Simulation summary

a free-standing (011) film of 10 cation layers cut from monoclinic (P21/c) Hf0.5Zr0.5O2, Hf and Zr in alternate planes, bare
functional: r²SCAN+rVV10
remark: not checked against measurements
longitudinal surface stress along the 5.11 Å edge of the surface cell (negative if compressive): -1.48 N/m
transverse surface stress (90° to the 5.11 Å cell axis, tensile > 0): 2.08 N/m
surface shear stress magnitude along the 5.11 Å cell vector: 0.26 N/m